Simulation summary

[MEAM (force field)] A15 V₃Co, -0.8% equibiaxial strain in (001): cell volume per atom = 12.8 A^3/atom
[PBE+D3(BJ)] W₂S₃Se in P2/m, No. 10: cell volume per atom = 18.0 A^3/atom
[PET-OMat-S (machine-learned potential)] GaAlAsSb in R3m, No. 160, +1.6% equibiaxial strain in (0001): cell volume per atom = 27.7 A^3/atom
[LDA] HfTi₃Si₄ in Pm, No. 6: cell volume per atom = 14.8 A^3/atom
[PBE+D3] CuAu-ordered Ga₂PAs, -1.6% equibiaxial strain in (001): cell volume per atom = 21.6 A^3/atom
[PBE] HfZr₃O₈ in Pmm2, No. 25, +1% equibiaxial strain in (001): cell volume per atom = 11.7 A^3/atom
[rev-vdW-DF2] PbSi₂C₂Sn in P3m1, No. 156, ε_[0001] = -3.6%, uniaxial: cell volume per atom = 16.2 A^3/atom
[MACE-MPA-0+D3(BJ) (machine-learned potential)] CdZnTe₂ in Cm, No. 8, +1.5% equibiaxial strain in (001): cell volume per atom = 32.2 A^3/atom